According to HSE06, a substitutional Cr impurity at the Ge site (Cr$_{\mathrm{Ge}}$) in Hf$_{5}$Ge$_{3}$ [#193] (1 in 12) has an electronic DOS in a window of about ±0.4 eV centered on the Fermi energy of 0.404 states/eV per atom.
At the r2SCAN level, Al$_{5}$PtIr$_{4}$ [#123] shows an electronic DOS in a window of about ±0.4 eV centered on the Fermi energy of 0.198 states/eV per atom.
At the r2SCAN level, Nb4Ir5 [I4/mmm] (remark: doubtful: the cell's symmetry or starting geometry may have kept it from a lower structure) shows an electronic DOS in a window of about ±0.4 eV centered on the Fermi energy of 0.685 states/eV per atom.
According to PBEsol, a substitutional Bi impurity at the Ga site (Bi$_{\mathrm{Ga}}$) in GaCoMn$_{2}$ [#216] (1 in 8) (remark: doubtful) has an electronic DOS in a window of about ±0.4 eV centered on the Fermi energy of 0.656 states/eV per atom, a spin polarization P close to the Fermi level of 43.72 %, a net spin magnetisation per cell of 18.03 μB and a maximum atom-resolved spin moment of 2.695 μB.
At the optB86b-vdW level, a neutral Ge antisite on the As site (Ge$_{\mathrm{As}}$) in Ni$_{2}$La$_{2}$GeAs [#187] (24-atom cell) shows an electronic DOS in a window of about ±0.4 eV centered on the Fermi energy of 0.784 states/eV per atom.
According to LDA, a neutral V vacancy (site 2 of 5) in V12MnAl3 [Pmmm] (32-atom cell) has an electronic DOS in a window of about ±0.4 eV centered on the Fermi energy of 1.114 states/eV per atom.
At the r2SCAN level, GaTaHf [#46] shows an electronic DOS in a window of about ±0.4 eV centered on the Fermi energy of 0.433 states/eV per atom, a G$_{VRH}$ of 109.0 GPa, an E$_{Hill}$ of 267.6 GPa, a Poisson's ratio (Voigt–Reuss–Hill average) of 0.227, an isotropic aggregate V$_{P}$ of 4.833 km s⁻¹ and a polycrystalline shear wave velocity of 2.873 km s⁻¹.
According to optB88-vdW, a substitutional W impurity at the Ti site (W$_{\mathrm{Ti}}$) in D022 Al$_{3}$Ti (1 in 9) has an electronic DOS in a window of about ±0.4 eV centered on the Fermi energy of 0.409 states/eV per atom.